Simulation summary

ordered Cs0.5Rb0.5LiS0.5Se0.5 (space group Amm2, #38) / GGA-PBEsol (remark: doubtful) / hole mass (harmonic mean over directions): 1.177 m_e